Computed values

compound & system & functional & remark & minimum interatomic separation R_min in a collision at 100 eV [Å] \\
\hline
isolated neutral W–Tl atom pair & lowest-energy state found, zero impact parameter, as a function of c.m. collision energy & scalar-relativistic CCSD(T) & not checked against measurements; lacks spin-orbit coupling, which matters here & 1.284 \\